Calculated properties

ordered Ca0.5Ba0.5TiO3 (space group P4mm, tetragonal) | HSE06 | calculated smallest direct gap 3.747 eV